DFT results

Ti2Zn3 (P4/m, no. 83) by DFT (r2SCAN) → second-order elastic constant C11 160 GPa, second-order elastic constant C12 74.8 GPa, second-order elastic constant C13 94.2 GPa, second-order elastic constant C33 136 GPa, second-order elastic constant C44 85.6 GPa, second-order elastic constant C66 50.0 GPa
Sc2Pd3Zn4 (C2/m, no. 12) by DFT (r2SCAN) → second-order elastic constant C44 58.3 GPa, second-order elastic constant C55 38.2 GPa, second-order elastic constant C66 71.9 GPa, second-order elastic constant C15 26.6 GPa, second-order elastic constant C25 1.1 GPa, second-order elastic constant C35 -14.6 GPa
SrFeAlO4 (I-4, no. 82) by r2SCAN+U → second-order elastic constant C11 141 GPa, second-order elastic constant C12 56.4 GPa, second-order elastic constant C13 45.9 GPa, second-order elastic constant C33 43.8 GPa, second-order elastic constant C44 26.9 GPa, second-order elastic constant C66 24.8 GPa
Ba2Ir2In3Sn (Cm, no. 8) by DFT (r2SCAN) → second-order elastic constant C46 0.6 GPa
La4Co3MnO12 (P-1, no. 2) by r2SCAN+U → second-order elastic constant C44 71.2 GPa, second-order elastic constant C55 83.6 GPa, second-order elastic constant C66 73.6 GPa, second-order elastic constant C14 1.2 GPa, second-order elastic constant C15 -3.5 GPa, second-order elastic constant C16 1.8 GPa
Ba2Zn2ClF7 (P21/m, no. 11) by DFT (r2SCAN) → second-order elastic constant C11 91.0 GPa, second-order elastic constant C12 43.8 GPa, second-order elastic constant C13 39.6 GPa, second-order elastic constant C22 123 GPa, second-order elastic constant C23 53.2 GPa, second-order elastic constant C33 109 GPa
LaY3Sb4 (Cmmm, no. 65) by r2SCAN+rVV10 → second-order elastic constant C44 25.8 GPa, second-order elastic constant C55 67.7 GPa, second-order elastic constant C66 25.9 GPa
Bi2ZnF12 (P-1, no. 2) by r2SCAN+rVV10 → second-order elastic constant C45 -3.1 GPa, second-order elastic constant C46 -1.4 GPa, second-order elastic constant C56 -4.7 GPa
LaNb2O6 (C2/m, no. 12) by DFT (r2SCAN) → second-order elastic constant C46 23.6 GPa
Ba3Pd2Bi7 (Cmmm, no. 65) by r2SCAN+rVV10 → second-order elastic constant C44 13.3 GPa, second-order elastic constant C55 18.4 GPa, second-order elastic constant C66 11.3 GPa
Bi2O3(SeO4) (P1, no. 1) by DFT (r2SCAN) → second-order elastic constant C45 6.0 GPa, second-order elastic constant C46 0.0 GPa, second-order elastic constant C56 0.0 GPa
MgHgSe2 (C2/m, no. 12) by r2SCAN+rVV10 → second-order elastic constant C11 66.2 GPa, second-order elastic constant C12 20.7 GPa, second-order elastic constant C13 38.5 GPa, second-order elastic constant C22 74.5 GPa, second-order elastic constant C23 15.3 GPa, second-order elastic constant C33 95.1 GPa
Sc6As2P3S (C2/m, no. 12) by DFT (r2SCAN) → second-order elastic constant C46 -7.1 GPa
La8PtSn2 (C2/m, no. 12) by DFT (r2SCAN) → second-order elastic constant C11 54.7 GPa, second-order elastic constant C12 31.0 GPa, second-order elastic constant C13 27.3 GPa, second-order elastic constant C22 68.0 GPa, second-order elastic constant C23 44.1 GPa, second-order elastic constant C33 53.3 GPa
Sc2Nb3C4 (C2/m, no. 12) by DFT (r2SCAN) → second-order elastic constant C11 387 GPa, second-order elastic constant C12 113 GPa, second-order elastic constant C13 111 GPa, second-order elastic constant C22 442 GPa, second-order elastic constant C23 84.4 GPa, second-order elastic constant C33 360 GPa
Ba3Ga2 (C2/c, no. 15) by DFT (r2SCAN) → second-order elastic constant C44 10.3 GPa, second-order elastic constant C55 14.1 GPa, second-order elastic constant C66 11.0 GPa, second-order elastic constant C15 -10.6 GPa, second-order elastic constant C25 12.1 GPa, second-order elastic constant C35 2.4 GPa
Co3Ir (Pmm2) by DFT (r2SCAN) → second-order elastic constant C44 66.4 GPa, second-order elastic constant C55 121 GPa, second-order elastic constant C66 118 GPa
TiNi3Ge2 (P63/mmc, no. 194) by DFT (r2SCAN) → second-order elastic constant C11 302 GPa, second-order elastic constant C12 169 GPa, second-order elastic constant C13 115 GPa, second-order elastic constant C33 260 GPa, second-order elastic constant C44 60.5 GPa
NaBaAgGeS4 (I-4, no. 82) by DFT (r2SCAN) → second-order elastic constant C11 77.8 GPa, second-order elastic constant C12 36.0 GPa, second-order elastic constant C13 28.8 GPa, second-order elastic constant C33 53.0 GPa, second-order elastic constant C44 17.6 GPa, second-order elastic constant C66 17.2 GPa
LaWON2 (P21/c, no. 14) by DFT (r2SCAN) → second-order elastic constant C44 116 GPa, second-order elastic constant C55 90.5 GPa, second-order elastic constant C66 113 GPa, second-order elastic constant C15 -1.3 GPa, second-order elastic constant C25 -7.2 GPa, second-order elastic constant C35 -3.8 GPa
YCo3P2 (Pmmn, no. 59) by DFT (r2SCAN) → second-order elastic constant C11 275 GPa, second-order elastic constant C12 139 GPa, second-order elastic constant C13 107 GPa, second-order elastic constant C22 319 GPa, second-order elastic constant C23 112 GPa, second-order elastic constant C33 343 GPa
Sc4ZrIr5 (P4/mmm) by DFT (r2SCAN) → second-order elastic constant C11 286 GPa, second-order elastic constant C12 103 GPa, second-order elastic constant C13 143 GPa, second-order elastic constant C33 258 GPa, second-order elastic constant C44 81.3 GPa, second-order elastic constant C66 76.5 GPa
CuPtAsS2 (Cmc21, no. 36) by DFT (r2SCAN) → second-order elastic constant C11 190 GPa, second-order elastic constant C12 100 GPa, second-order elastic constant C13 62.1 GPa, second-order elastic constant C22 183 GPa, second-order elastic constant C23 63.6 GPa, second-order elastic constant C33 250 GPa
ScPSe4 (C2/m, no. 12) by r2SCAN+rVV10 → second-order elastic constant C11 77.1 GPa, second-order elastic constant C12 23.6 GPa, second-order elastic constant C13 14.3 GPa, second-order elastic constant C22 46.6 GPa, second-order elastic constant C23 11.9 GPa, second-order elastic constant C33 24.8 GPa
Be3Mn4Si3O12S (P-43n) by r2SCAN+U → second-order elastic constant C11 171 GPa, second-order elastic constant C12 95.5 GPa, second-order elastic constant C44 55.0 GPa
CoRuF6 (P1) by r2SCAN+U → second-order elastic constant C11 122 GPa, second-order elastic constant C12 53.6 GPa, second-order elastic constant C13 56.5 GPa, second-order elastic constant C22 97.2 GPa, second-order elastic constant C23 44.4 GPa, second-order elastic constant C33 87.5 GPa
AgAu2 (Cmcm, no. 63) by DFT (r2SCAN) → second-order elastic constant C11 155 GPa, second-order elastic constant C12 126 GPa, second-order elastic constant C13 124 GPa, second-order elastic constant C22 155 GPa, second-order elastic constant C23 126 GPa, second-order elastic constant C33 157 GPa
Tb6IrBr10 (P-1) by r2SCAN+rVV10 → second-order elastic constant C44 14.2 GPa, second-order elastic constant C55 12.2 GPa, second-order elastic constant C66 12.5 GPa, second-order elastic constant C14 1.2 GPa, second-order elastic constant C15 0.8 GPa, second-order elastic constant C16 -1.2 GPa
Mg3Ni4Al (P4/mmm, no. 123) by DFT (r2SCAN) → second-order elastic constant C11 164 GPa, second-order elastic constant C12 77.0 GPa, second-order elastic constant C13 94.4 GPa, second-order elastic constant C33 135 GPa, second-order elastic constant C44 93.6 GPa, second-order elastic constant C66 78.9 GPa
Tl5I2Br3 (C2/m, no. 12) by r2SCAN+rVV10 → second-order elastic constant C44 6.1 GPa, second-order elastic constant C55 8.9 GPa, second-order elastic constant C66 6.0 GPa, second-order elastic constant C15 -4.1 GPa, second-order elastic constant C25 -4.1 GPa, second-order elastic constant C35 8.6 GPa
Ti3SeCl7 (P3, no. 143) by r2SCAN+U+rVV10 → second-order elastic constant C15 -0.1 GPa
Cu2HgSnSe2S2 (C2, no. 5) by DFT (r2SCAN) → second-order elastic constant C11 94.4 GPa, second-order elastic constant C12 55.9 GPa, second-order elastic constant C13 44.6 GPa, second-order elastic constant C22 83.7 GPa, second-order elastic constant C23 55.9 GPa, second-order elastic constant C33 94.1 GPa